First-principles data

With v2-sregTM, we obtain for Ta2Cr in I4/mmm, no. 139 (-0.5% strain applied along the [110] axis) a density of states within about 0.2 eV of the Fermi level of 1.158 states/eV per atom and a mean Fermi velocity of 3.694 10⁵ m/s.